Computed values

BaNiCl6 (R-3m) / r2SCAN meta-GGA / theoretical density 3.456 g/cm^3 / mean nearest-neighbour distance 2.353 Å / a-axis lattice constant 9.317 Å / unit cell dimension c 7.835 Å / mean distance between the Cl site and its first-shell neighbors 2.234 Å
cubic MnV₂O₄ / TASK (remark: not the ground state) / magnetic moment 1.29 μB/atom [experimental value: saturation moment per atom = 0.3 μB (spinel)]
zinc tin fluoride (ZnSnF₆) (R3̄, rhombohedral) / r2SCAN+D3(BJ) / one-third of the trace of the high-frequency dielectric tensor 2.253 / long-wavelength index of refraction (isotropic average) 1.501 / birefringence (ne − no) 0.012
TiAl3 (P63/mmc) / DFT-LDA / DOS within ~0.4 eV of EF 0.596 states/eV per atom
Hg7Se6Te (R3m) / DFT (PBEsol) (remark: without LO-TO splitting) / highest Γ-point phonon frequency 175 cm⁻¹
L12 AuNi₃ / MACE-MPA-0 (machine-learned potential) / formation enthalpy 0.10 eV/atom
NbMoRuPt intermetallic (Pmmm, orthorhombic) / DFT (PBEsol) / VRH Poisson's ratio 0.289 / vL (polycrystal) 5.897 km/s / polycrystalline shear wave velocity 3.211 km/s / Debye temperature from elastic constants 431.8 K
Cd₅PbSSe₅ (R3, rhombohedral), using the Cd₅HgSSe₅ cell parameters / r2SCAN0 (remark: doubtful: a control may not isolate what it is meant to, or may not be quite as described) / theoretical E_gap 1.94 eV
GeSi₂ (I4₁/amd, tetragonal), (001)-plane biaxial strain: +2.4%, cell clamped out of plane / PET-OMat-S (machine-learned potential) / strain energy 13.26 meV/atom / mean biaxial stress (tension positive) 3.995 GPa
ordered Mo₀.₅W₁.₅Ta (P2/m, monoclinic) / MACE-MPA-0 (machine-learned potential) / GH 115.0 GPa / aggregate Young's modulus Y (VRH) 307.5 GPa / VRH Poisson's ratio 0.337 / vL (polycrystal) 5.287 km/s / polycrystalline shear wave velocity 2.619 km/s / Debye temperature from elastic constants 342.6 K
TiAg₃ intermetallic (P6₃/mmc, hexagonal), +1% isotropic strain within the (0001) plane / HSE03 / DOS within ~0.2 eV of EF 0.486 states/eV per atom / electron spin polarization in an energy window around EF 17.68 % / largest single-site spin moment (m_max) 1.546 μB
lanthanum iron cobalt phosphide (LaFeCoP₂) (I4̄m2, tetragonal) / HSE12s / volume 15.3 Å^3/atom